Simulation summary

Compound & Symmetry & System & Method & Remark & Result \\
\hline
AlNaRbCsH6 & F-43m & - & r2SCAN & - & average electronic part of the relative permittivity 3.283; direction-averaged n(0) 1.812; refractive index difference n_e − n_o 0.000 \\
B2Al2N3As & Pmm2 & - & HSE06 & - & calculated band gap E_g 0.00 eV \\
InScO3 & R32 & - & PBEsol & - & min. optical phonon freq. at Γ (imag. as negative) 155.5 cm-1; average electronic part of the relative permittivity 4.802; lattice thermal conductivity at room temperature, averaged over x, y and z 9.429 W m⁻¹ K⁻¹; lattice thermal conductivity perpendicular to the c axis at room temperature 9.539 W m⁻¹ K⁻¹; lattice thermal conductivity in the c direction at room temperature 9.210 W m⁻¹ K⁻¹; average lattice thermal conductivity of the isotopically pure crystal at room temperature 9.434 W m⁻¹ K⁻¹ \\
Hf2ZnCu & P4/mmm & - & optB88-vdW & doubtful: it includes the strain energy of another functional's geometry & formation enthalpy -0.12 eV per atom \\
AlGaPBi & Cc & - & PET-MAD-S 1.6 (machine-learned potential) & - & transverse acoustic velocity v_T in polycrystalline form 2.495 km/s; θ_D from the mean sound velocity 280.3 K \\
Sc4SbTe4 & C2/m & -3% uniaxial strain along [001], other dimensions held & N12 & - & electronic density of states near the Fermi level (within about 0.2 eV) 0.313 states/eV per atom; total energy per atom referenced to zero strain 6.386 meV atom⁻¹; σ_uniaxial (tensile > 0) -2.562 GPa \\
Cs3RbAs4H4 & P1 & at 3 GPa & DD-RSH-CAM+SOC & - & calculated band gap E_g 1.59 eV \\
Y2ZnGeO6 & R-3 & - & r2SCAN & doubtful & harmonic average of the effective mass of holes over crystal directions 1.608 m_e \\